Calculations on Co2NiSi3P6 in C2 (+2.4% biaxial strain in the (010) plane) with OFR2 yield an atomic volume of 17 Å^3/atom.
Calculations on ordered In0.6Al0.4P0.6As0.4 in R3m, no. 160 (pressure: 3 GPa) with LDA yield an atomic volume of 23 Å^3/atom.
Calculations on ZrAgAl in P-6m2 (-0.75% uniaxial strain along [0001]) with HSE06 yield an atomic volume of 19 Å^3/atom.
Calculations on LaPt2Cu2 in P4/mmm with vdW-DF3-opt2 yield an atomic volume of 18 Å^3/atom.